| Compound | Space group | Case | Functional | Remark | Result |
|---|---|---|---|---|---|
| non-crystalline Al2O3 with 7.2 surface OH groups per square nanometer | - | reaction [C3H7O]* + MoO2Cl2 → Cl* + [C3H7O]MoO2Cl at a full inhibitor layer of isopropanol (bound by iPrOH + OH* → C3H7O* + H2O; 3.6 per nm²), less one molecule per cell,, at a gas pressure of 10 Pa, in a 1.11 nm² simulation cell | transition-state theory on rev-vdW-DF2//r2SCAN+rVV10 | not checked against measurements; an unconfirmed saddle; one patch of a glass that a learned potential made; the slab has a lower form; with estimated vibrations | Arrhenius activation energy of the reaction from the adsorbed state (400 °C) 0.82 eV; log10 of the rate constant of the reaction from the adsorbed state in s⁻¹ (400 °C) 7.1; log10 of the reverse rate constant in s⁻¹ (400 °C) 9.2; log10 of the reaction probability per collision (400 °C) -3.3 |
| a single W adatom on Ru(0001) with Sn in a quarter of its top layer | - | - | transition-state theory on RPBE with PBEsol's prefactor | not checked against measurements; the added element's arrangement is assumed | rate per path of hopping in the easiest direction (25 °C) 7.3e-19 s⁻¹; rate per path of hopping in the easiest direction (100 °C) 1e-12 s⁻¹; rate per path of hopping in the easiest direction (250 °C) 1e-05 s⁻¹; rate per path of hopping in the easiest direction (400 °C) 0.080 s⁻¹ |
| In-Ga-Zn oxide (amorphous, 1:3:2 metal atomic ratio) | - | O atom (bonded to 1 In, 1 Ga and 1 Zn; 2.15 Å from the defect) at an O vacancy (charge +2; the missing O was bonded to 3 Ga; nearest metals Ga at 1.7 Å, Ga at 1.9 Å, Zn at 3.1 Å, Zn at 3.3 Å and Ga at 3.4 Å) | r2SCAN | such values missed their lab check; a learned potential made the glass; includes a lasting rearrangement of the glass; the sign means little, as η is near 1 | quadrupole coupling C_Q of ¹⁷O 5.22 MHz; field-gradient asymmetry η 0.92 |
| sinoite (Si2ON2) | - | Cu-on-Si substitution (CuSi), at the chemical-potential limit giving the lowest formation energy, Δμ(Cu) = 0 eV, Δμ(Si) = -1.69 eV (elemental references) | r2SCAN with HSE06 band edges | not checked against measurements | formation energy with Fermi level at valence band top (charge +1) 6.41 eV; formation energy with Fermi level at valence band top (charge 0) 6.90 eV; formation energy with Fermi level at valence band top (charge -1) 8.58 eV; formation energy with Fermi level at valence band top (charge -2) 11.72 eV; formation energy with Fermi level in mid gap 5.10 eV |
| vapor-phase elimination of atomic H from SbHF2 to give SbF2 | - | - | B2GP-PLYP-D3(BJ)//ωB97X-D3(BJ) | not checked against measurements | bond dissociation energy at 0 K 2.61 eV |
| surface-bound CH3O on the (321) facet of molybdenum | - | in-plane cell area 1.11 nm² | r2SCAN+rVV10//rev-vdW-DF2 | a forced packing, past saturation | mean formation energy per adsorbate (12.6 per nm², against CH4(g), H2O(g) and H2(g)) 0.17 eV |
| pristine surface of amorphous InGaZnO4 | - | Si atom (in H8NSi3; bonded to 3 H and N; Si-N 1.80 Å) of reacted trisilylamine (split into H8NSi3 (on O and Zn) and H (on Ga)), adsorption density 0.86 nm⁻² | HSE06 ΔSCF on r2SCAN+rVV10 geometries | not checked against measurements; one small patch, and a learned potential made the glass; other products may be lower | core-level Si 2p3/2 binding-energy shift (relative to Si bonded to 3 H and N in gaseous SiH3(NSi2H6)) 0.30 eV |
| Σ17(334) symmetric tilt grain boundary with rotation axis [1-10] in bcc niobium | - | - | r2SCAN | not checked against measurements | work of separation 3.94 J/m² |
| TiAl3 | I4/mmm, no. 139 | randomly distributed Al_Ti substitutional defects, D0₂₂ structure, 12.0 defects per 100 lattice sites, i.e. 48% of the Ti sublattice | PBEsol | a cell changed shape, which a film might not allow | density of states at the Fermi level 0.44 states/(eV atom) |
| non-crystalline SiO2 with 4.1 surface OH groups per square nanometer | - | RuO4 adsorbed on a full inhibitor layer of acetic acid (bound by AcOH + OH* → C2H3O2* + H2O; 3.4 per nm²), at a gas pressure of 10 Pa, in a 1.45 nm² simulation cell | transition-state theory on optB88-vdW//r2SCAN+rVV10 | not checked against measurements; one patch of a glass that a learned potential made; the slab has a lower form; with estimated vibrations | log10 of the equilibrium fractional coverage by the intact molecule, ignoring reactions (250 °C) -6.2 |
| In-Ga-Zn oxide (amorphous, 1:3:6 metal atomic ratio) | - | O atom (bonded to 1 In and 2 Zn; 2.76 Å from the defect) at an O vacancy holding one H (charge -1; as H on metal; the missing O was bonded to 1 In, 2 Ga and 1 Zn; nearest metals Ga at 1.7 Å, Ga at 1.7 Å, Zn at 1.9 Å, In at 2.6 Å and Ga at 3.2 Å) | r2SCAN | such values missed their lab check; a learned potential made the glass; metals trap two of the electrons, and in HSE06 such forms are almost never as stable as charge +1 | quadrupole coupling C_Q of ¹⁷O 5.55 MHz; field-gradient asymmetry η 0.14 |
| gas-phase ligand exchange Cu(acac)2 + SiH2Cl2 → CuH(acac) + SiHCl2OC(CH3)(CHC(CH3)(O)) | - | acac: acetylacetonate | PBE0-D3(BJ)//ωB97X-D3(BJ) | not checked against measurements; the saddle lies below the separated products | activation enthalpy at 298 K (from separated reactants, doublet path) 43.5 kJ/mol |
| 4H-SiC | P63mc, no. 186 | Li-on-C substitution (LiC), 4H polytype, Li displaced from the quasi-cubic C site into a vacancy-interstitial-like configuration, q = -1, defect density 1e20 cm^-3, without phonon-carrier scattering, within the RTA at 300 K | PBEsol (partly with r2SCAN force constants) + T-matrix and Boltzmann transport | the same calculation in r2SCAN missed its lab check on dopants that give free carriers; the defect's scattering is probably a little low; from a small supercell, whose images affect the defect strongly | phonon frequency (below which 50% of the heat is carried) 2.6 THz; phonon mean free path (below which 50% of the heat is carried) 1400 nm |
| amorphous In2O3 (a-In2O3) | - | O atom (bonded to 3 In; 3.70 Å from the defect) at an O vacancy (charge 0; the missing O was bonded to 3 In; nearest metals In at 1.7 Å, In at 2.0 Å, In at 2.6 Å, In at 3.8 Å and In at 3.8 Å) | HSE06 on r2SCAN geometries | such values missed their lab check; a learned potential made the glass; it may ionize in a larger cell | quadrupole coupling C_Q of ¹⁷O 5.29 MHz |
| amorphous InZnO_x (In/Zn = 5/1) | - | O atom (bonded to 3 In and 1 Zn at 1.88 to 2.33 Å), defect-free, melt-quenched sample 1 | r2SCAN | such values missed their lab check; a learned potential made the glass | quadrupole coupling C_Q of ¹⁷O 3.71 MHz; field-gradient asymmetry η 0.53 |
| adsorbed SiFI on the Si termination of C49-TiSi2(021) (indexed with a < c < b) | - | - | rev-vdW-DF2 | - | shortest bond from adsorbate Si to surface Si 2.38 Å; F-Si bond length within the adsorbate 1.62 Å; Si-I bond length within the adsorbate 2.51 Å |
| TiN(111) surface with a full O monolayer at bulk-continuation N sites, one in three O present as O-H | - | reaction O-H* + WF6 → O-WF5* + HF, A = 0.93 nm² per cell | r2SCAN+rVV10 | - | Bader charge of the reacting H atom at the transition state 0.73 e; Bader charge of the reacting W atom at the transition state 3.14 e; Bader charge of the reacting F atom at the transition state -0.75 e |
| t-ZrO2:Li (P42/nmc) with 6.25% Li on the cation sublattice and 4.69% charge-compensating V_O on the O sublattice | - | unstressed, disorder represented by a single Zr30Li2O61 quasirandom cell | HSE06 | not checked against measurements; the tetragonal cell is distorted, and is tetragonal only on average | calculated band gap (counting any defect levels) 5.6 eV |
| the reaction CHCHCO* + O* → CCHCO* + OH* on Ni(111) | - | - | rev-vdW-DF2 | not checked against measurements | reaction energy (each species adsorbed separately) 0.28 eV |
| amorphous In-Ga-Zn oxide (In:Ga:Zn = 2:1:2) | - | O atom (bonded to 2 In and 1 Zn; to 3 In and 1 Zn without the defect; 3.32 Å from the defect) at an O vacancy (charge +2; the missing O was bonded to 3 In; nearest metals In at 2.2 Å, In at 2.9 Å, In at 3.0 Å, Zn at 3.1 Å and Ga at 3.6 Å) | HSE06 on r2SCAN geometries | such values missed their lab check; a learned potential made the glass | quadrupole coupling C_Q of ¹⁷O -4.42 MHz |
| clean cubic TaN(100) in a distorted geometry | - | F atom (bonded to Ta of the surface) of reacted HF (split into F (on Ta) and H (on Ta)), adsorption density 0.65 nm⁻² | RPBE ΔSCF on r2SCAN+rVV10 geometries | its lab check passed, but had no case like this; the thin slab distorts; the surface is metastable, as it has a lower form; the slab is probably too thin, so it may be 0.4 eV off; other products may be lower | core-level F 1s binding energy (from the Fermi level, calibrated to one measured line) 684.26 eV |
| amorphous WO3 with 4.1 OH per nm² (a model of tungsten's native oxide) | - | reaction OH* + Hacac → acac* + H2O (Hacac = acetylacetone (enol)), 1.46 nm² cell, gas at 10 Pa | transition-state theory on r2SCAN+rVV10 | not checked against measurements; one patch of a glass that a learned potential made; other bonds change too; with estimated vibrations | Arrhenius activation energy of desorption of the gaseous product (250 °C) 0.63 eV; log10 of the prefactor of desorption of the gaseous product in s⁻¹ (250 °C) 16.4; log10 of the rate constant of desorption of the gaseous product in s⁻¹ (250 °C) 10.4 |
| polar orthorhombic (Pca21) ZrO2 with Sc on 6.25% of the cation sites and compensating vacancies on 1.56% of the O sites | - | (001) film at 0% biaxial strain, one quasi-random Zr30Sc2O63 cell, single domain, axis 1 the long one and 3 along the polarization as counted from fluorite | PBEsol | not checked against measurements | piezoelectric constant d33,f of a clamped film (along its normal) -3.71 pm/V |
| gaseous AlH(NCO)⁻ | - | singlet, anion of: hydrido(isocyanato)aluminium | ωB97X-D3(BJ) | - | Hirshfeld charge on the Al atom -0.18 e; Hirshfeld charge on the H atom -0.27 e; Hirshfeld charge on the isocyanato ligand -0.56 e |